Simulation summary

At the scalar-relativistic Hartree-Fock level, an isolated pair of neutral Si and Ti atoms (lowest electronic state found, relative to the separate atoms) (remark: not checked against measurements) shows an energy relative to the separated atoms at R = 1.6 Å of 7.016 eV, an energy relative to the separated atoms at R = 1.8 Å of 3.473 eV and an energy relative to the separated atoms at R = 2 Å of 1.424 eV.

At the scalar-relativistic MP2 level, a pair of neutral Tc atoms in vacuum (lowest electronic state found, relative to the separate atoms) (remark: not checked against measurements) shows an energy relative to the separated atoms at R = 0.45 Å of 3683.4 eV, an energy relative to the separated atoms at R = 0.5 Å of 2669.0 eV, an energy relative to the separated atoms at R = 0.6 Å of 1513.4 eV, an energy relative to the separated atoms at R = 0.7 Å of 897.0 eV, an energy relative to the separated atoms at R = 0.8 Å of 525.1 eV and an energy relative to the separated atoms at R = 0.9 Å of 304.1 eV.

According to scalar-relativistic ωB97M-V, an isolated pair of neutral Al and Cs atoms (lowest electronic state found, relative to the separate atoms) (remark: not checked against measurements) has an energy relative to the separated atoms at R = 1.2 Å of 71.38 eV, an energy relative to the separated atoms at R = 1.3 Å of 51.47 eV, an energy relative to the separated atoms at R = 1.4 Å of 36.92 eV, an energy relative to the separated atoms at R = 1.5 Å of 26.36 eV, an energy relative to the separated atoms at R = 1.6 Å of 18.79 eV and an energy relative to the separated atoms at R = 1.8 Å of 9.585 eV.

According to scalar-relativistic PBE0, an isolated neutral Cu–Ge atom pair (lowest electronic state found, relative to the separate atoms) (remark: not checked against measurements) has an energy relative to the separated atoms at R = 0.25 Å of 9539.2 eV, an energy relative to the separated atoms at R = 0.3 Å of 6254.4 eV, an energy relative to the separated atoms at R = 0.35 Å of 4193.0 eV, an energy relative to the separated atoms at R = 0.4 Å of 2832.1 eV, an energy relative to the separated atoms at R = 0.45 Å of 1983.4 eV and an energy relative to the separated atoms at R = 0.5 Å of 1439.1 eV.

At the scalar-relativistic MP2 level, an isolated neutral S–Fe atom pair (lowest electronic state found, relative to the separate atoms) (remark: not checked against measurements) shows an energy relative to the separated atoms at R = 0.5 Å of 821.4 eV, an energy relative to the separated atoms at R = 0.6 Å of 476.0 eV, an energy relative to the separated atoms at R = 0.7 Å of 277.6 eV, an energy relative to the separated atoms at R = 0.8 Å of 156.1 eV, an energy relative to the separated atoms at R = 0.9 Å of 89.70 eV and an energy relative to the separated atoms at R = 1 Å of 52.87 eV.

At the scalar-relativistic MP2 level, an isolated neutral V–Pb atom pair (lowest electronic state found, relative to the separate atoms) (remark: not checked against measurements; lacks spin-orbit coupling, which matters here) shows an energy relative to the separated atoms at R = 1.8 Å of 6.780 eV, an energy relative to the separated atoms at R = 2 Å of 1.121 eV, an energy relative to the separated atoms at R = 2.2 Å of 0.122 eV and an energy relative to the separated atoms at R = 2.4 Å of -0.857 eV.

According to scalar-relativistic ωB97M-V, an isolated neutral Rb–Pd atom pair (lowest electronic state found, relative to the separate atoms) (remark: not checked against measurements) has an energy relative to the separated atoms at R = 0.7 Å of 841.3 eV, an energy relative to the separated atoms at R = 0.8 Å of 516.1 eV, an energy relative to the separated atoms at R = 0.9 Å of 314.1 eV, an energy relative to the separated atoms at R = 1 Å of 192.2 eV, an energy relative to the separated atoms at R = 1.1 Å of 119.7 eV and an energy relative to the separated atoms at R = 1.2 Å of 75.65 eV.

According to scalar-relativistic PBE0, an isolated neutral Rb–I atom pair (lowest electronic state found, relative to the separate atoms) (remark: not checked against measurements) has an energy relative to the separated atoms at R = 1.3 Å of 86.40 eV, an energy relative to the separated atoms at R = 1.4 Å of 61.18 eV, an energy relative to the separated atoms at R = 1.5 Å of 43.47 eV, an energy relative to the separated atoms at R = 1.6 Å of 31.24 eV, an energy relative to the separated atoms at R = 1.8 Å of 15.94 eV and an energy relative to the separated atoms at R = 2 Å of 7.107 eV.

According to scalar-relativistic Hartree-Fock, an isolated neutral Be–S atom pair (lowest electronic state found, relative to the separate atoms) (remark: not checked against measurements) has an energy relative to the separated atoms at R = 0.07 Å of 8354.1 eV, an energy relative to the separated atoms at R = 0.1 Å of 4974.7 eV, an energy relative to the separated atoms at R = 0.125 Å of 3503.9 eV, an energy relative to the separated atoms at R = 0.15 Å of 2597.1 eV, an energy relative to the separated atoms at R = 0.2 Å of 1590.2 eV and an energy relative to the separated atoms at R = 0.25 Å of 1061.3 eV.

According to scalar-relativistic r2SCAN, an isolated neutral Y–Rh atom pair (lowest electronic state found, relative to the separate atoms) (remark: not checked against measurements) has an energy relative to the separated atoms at R = 0.7 Å of 860.7 eV, an energy relative to the separated atoms at R = 0.8 Å of 518.4 eV, an energy relative to the separated atoms at R = 0.9 Å of 307.5 eV, an energy relative to the separated atoms at R = 1 Å of 182.8 eV, an energy relative to the separated atoms at R = 1.1 Å of 109.3 eV and an energy relative to the separated atoms at R = 1.2 Å of 65.05 eV.

According to scalar-relativistic MP2, an isolated pair of neutral Cd and Lu atoms (lowest electronic state found, relative to the separate atoms) (remark: not checked against measurements) has an energy relative to the separated atoms at R = 0.45 Å of 5299.4 eV, an energy relative to the separated atoms at R = 1 Å of 244.5 eV, an energy relative to the separated atoms at R = 1.1 Å of 156.1 eV, an energy relative to the separated atoms at R = 1.2 Å of 101.8 eV, an energy relative to the separated atoms at R = 1.3 Å of 67.33 eV and an energy relative to the separated atoms at R = 1.4 Å of 44.93 eV.

According to scalar-relativistic PBE0, an isolated neutral Cs–Bi atom pair (lowest electronic state found, relative to the separate atoms) (remark: not checked against measurements) has an energy relative to the separated atoms at R = 0.9 Å of 629.6 eV, an energy relative to the separated atoms at R = 1 Å of 404.8 eV and an energy relative to the separated atoms at R = 1.1 Å of 266.0 eV.